Calculated properties

We ran harmonic transition-state theory on r2SCAN+rVV10//rev-vdW-DF2 on the H-transfer step from adsorbed CF3CHO to the Rh(211) surface, CF3CHO* → CF3CO* + H* (remark: the same calculation in rev-vdW-DF2 missed its lab check on barriers; the slab's lower magnetic state isn't used) and found that its log10 k_fwd (s⁻¹) at 200 °C is 11.3, its log10 k_fwd (s⁻¹) at 300 °C is 11.7, its log10 k_fwd (s⁻¹) at 400 °C is 11.9, its log₁₀(k_−1/s⁻¹), reverse step, per site with θ = 1 for each reacting adsorbate, T = 300 °C is 6.7 and its reactive sticking coefficient at 300 °C (log10) is 0.0.